Computed values

DFT-LDA predicts that Pt₂NiZn in Pmmm, no. 47 (ferromagnetic) (remark: doubtful: it includes the strain energy of another functional's geometry) has a formation energy of -0.28 eV/atom.
r²SCAN+rVV10 gives MoRuCu in I4mm a volume of 13.6 Å³/atom.
MACE-MPA-0 (machine-learned potential) predicts that VWFe in P4/nmm has a volume of 13.8 Å³/atom.
OFR2 gives PtNi₇B₄ in Cmm2, no. 35 a volume of 9.0 Å³/atom.
r²SCAN+rVV10 predicts that Ti2CrCN2 in Fmm2 (at 4 GPa) has a magnetic moment of 0.00 μB/atom.
r2SCAN meta-GGA predicts that Ce₂Ru₂Al₂C in C2/m, no. 12 (uniaxial strain ε = -1% along [100]) (remark: doubtful: the cells may be in different spin or electronic states, so their differences needn't come from the stated change) has a density of states within about 0.2 eV of the Fermi level of 1.099 states/eV per atom, a spin polarisation near the Fermi level of 50.39 % and a largest spin moment on one atom of 0.710 μB.
HSE06 hybrid DFT gives CaMnO3 in Cmcm a largest spin moment on one atom of 2.768 μB. When CaMnO3 (orthorhombic perovskite, Pnma) is measured, the ordered moment is 2.75 μB (for Mn).
mBEEF gives A15 Cr₃Ge (uniaxial strain ∥ [111]: +1%, transverse dimensions constant) a density of states within about 0.2 eV of the Fermi level of 0.711 states/eV per atom, an energy relative to the unstrained cell of 1.335 meV/atom and a uniaxial stress, positive in tension of 4.103 GPa.
r2SCAN meta-GGA gives CsMgIrCl₆ in P312, no. 149 an extinction coefficient at 193 nm of 1.192.
r2SCAN meta-GGA predicts that TiMoMn4 in F-43m (-1.6% biaxial strain in the (001) plane) (remark: doubtful: the average over energy may be far from the value at the Fermi level itself, and can even change the other way) has a density of states within about 0.2 eV of the Fermi level of 1.406 states/eV per atom.
DFT (PBEsol) predicts that Nb₃VO₈F₄ in Pmm2, no. 25 (fixed TaNb₃O₈F₄ cell) (remark: doubtful) has an electron effective mass of 1.37 m_e.
PET-OMat-S (machine-learned potential) predicts that K₂MnGeF₆ in R3̄, no. 148 (+1% isotropic strain within the (0001) plane) has a volume of 16.4 Å³/atom.
r2SCAN meta-GGA gives tetragonal CsO2 in I4/mmm (+2.4% biaxial strain in the (001) plane, other dimensions held) a mean Fermi velocity of 0.891 10⁵ m/s, an energy relative to the unstrained cell of 3.464 meV/atom and a mean in-plane stress, positive in tension of 1.181 GPa.
GW (G0W0@HSE06) gives Ag₂O₃ in Fdd2, no. 43 a calculated smallest direct gap of 1.993 eV.
PBEsol+DMFT gives FeSn2 in I4/mcm (-2.4% biaxial strain in the (001) plane, other dimensions held) a largest lasting moment of a d shell in the paramagnet of 0.986 μB, a largest instantaneous moment of a d shell of 1.903 μB and a mass enhancement of the quasiparticles of 2.603.
SevenNet-0 (machine-learned potential) gives NiPt₂Cu₄ in R3m, no. 160 (remark: without LO-TO splitting) a highest zone-center phonon of 261 cm-1.
DFT (PBEsol) predicts that PdCu₂Si in P4/mmm, no. 123 (remark: doubtful) has a mean Fermi velocity of 7.397 10⁵ m/s.
r²SCAN+rVV10 predicts that CuGa₂Te₄ in Ama2, no. 40 has a volume of 28.7 Å³/atom.
MEAM (force field) predicts that Mn4Fe3Ni in P-4m2 has a lowest optical phonon at the zone centre (negative if imaginary) of 100.4 cm⁻¹.
r2SCAN meta-GGA predicts that ordered YNi₄Si₀.₅Ge₀.₅ in Immm, no. 71 (+1% isotropic strain within the (001) plane) has a longest distance from Ni to its first shell of neighbours of 2.919 Å and a strain normal to the (001) plane of -0.766 %.
HSE06 hybrid DFT gives LaCoNiGa5 in C2 a density of states within about 0.4 eV of the Fermi level of 0.299 states/eV per atom.
r2SCAN meta-GGA gives RbPbRhF₆ in F4̄3m, no. 216 (under an applied pressure of 6 GPa) a calculated smallest direct gap of 2.576 eV.
HSE06 hybrid DFT gives CaLaAg₂Pb₂ in P3̄m1, no. 164 a calculated band gap of 0.00 eV.
r2SCAN meta-GGA gives MnFe₅CoGe in P2/m, no. 10 ((100) plane strained biaxially by +3%, remaining dimensions unchanged) (remark: doubtful: the average over energy may be far from the value at the Fermi level itself, and can even change the other way) a density of states within about 0.4 eV of the Fermi level of 0.667 states/eV per atom.